[DFT-HSE06] AuPd3La2Sb4 (C222, No. 21), arsenic substitutional on antimony (site 2 of 3), 1 of 12 replaced: substitutional energy = -0.05 eV